{"formula": "Cs₃ZnCl₅", "sg": "I4/mcm", "xc": "revPBE", "calculated E_gap [eV]": 4.73}
{"formula": "wurtzite GaP", "sg": "P6₃mc", "xc": "GFN1-xTB (tight binding)", "energy difference ΔE with respect to the zincblende phase [meV per atom]": 7.73}
{"formula": "IrAl3", "sg": "R-3m", "xc": "DFT-PBEsol", "DOS near EF (about ±0.2 eV) [states/eV per atom]": 0.397, "mean magnitude of the group velocity on the Fermi surface [10⁵ m/s]": 6.329}
{"formula": "ZrPtSe₄", "sg": "P2/m", "xc": "PBE0", "calculated E_gap [eV]": 0.00}
{"formula": "CuGa", "sg": "P4/mmm", "xc": "DFT (r2SCAN)", "cell volume per atom [Å3/atom]": 13.5}
{"formula": "Bi₂Te₃", "case": "two-dimensional (2D) nanosheet, isotropic in-plane strain of +1%", "xc": "DFT-PBE", "energy difference ΔE with respect to the unstrained lattice [meV per atom]": 1.338, "avg. in-plane σ2D (tension > 0) [N/m]": 0.648}
{"formula": "ordered In₀.₈Ga₀.₂As", "sg": "R3m", "xc": "MACE-MPA-0 (machine-learned potential)", "isotropic shear modulus μ (Hill approximation) [GPa]": 21.58, "aggregate Young's modulus Y (VRH) [GPa]": 56.96, "elastic tensor component C11 [GPa]": 87.51, "elastic tensor component C12 [GPa]": 37.89, "elastic tensor component C13 [GPa]": 31.66, "elastic tensor component C33 [GPa]": 96.90}
{"formula": "CoZnOS", "sg": "P3m1", "case": "under biaxial strain of -2.4% in the (0001) plane", "xc": "MACE-MPA-0 (machine-learned potential)", "cell volume per atom [Å3/atom]": 15.5}
{"formula": "ZrNbN₂", "sg": "R-3m", "xc": "PW91", "remark": "doubtful: it includes the strain energy of another functional's geometry", "formation energy per atom [eV atom⁻¹]": -1.43}
{"formula": "Mn₄NiZn₅", "sg": "Cmmm", "xc": "PET-OMat-S (machine-learned potential)", "cell volume per atom [Å3/atom]": 13.3}
{"formula": "ordered Si₀.₅Ge₀.₅", "sg": "Cm", "case": "uniaxial strain ∥ [100]: +1.5%", "xc": "PET-OMat-S (machine-learned potential)", "cell volume per atom [Å3/atom]": 22.1}
{"formula": "PbVO₂Se", "sg": "P4/mmm", "case": "at the lattice parameters of PbZrO₂Se", "xc": "DFT-PBE", "avg. NN distance rNN [Å]": 2.397, "average distance from the V site to its 4 nearest neighbors [Å]": 2.088}